First-principles data

Crystal, Space group, Case, Theory, Remark, Result
CsCu3S2, P-3m1, "neutral Cu-on-S antisite defect (Cu_S), 36-atom supercell", HSE06, -, calculated HOMO-LUMO gap 0.960 eV; net spin magnetic moment per cell 1 Bohr magnetons; highest spin magnetic moment among all atomic sites 0.130 Bohr magnetons
Ca8AuBi5, I-4, "neutral Ca-on-Bi antisite defect (Ca_Bi) (site 2 of 2), supercell size: 28 atoms, reference: pure elements", optB86b-vdW, doubtful: it includes the strain energy of another functional's geometry, defect formation energy 3.14 eV
Zr2TaSe6, R-3, "two-dimensional structure, 1 layer thick", HISS+SOC, -, calculated energy band gap 0.00 eV
CsO3Br, R3m, "(11-20) facet, 16.1 Å thick film", HSE06, -, surface energy 0.14 J/m2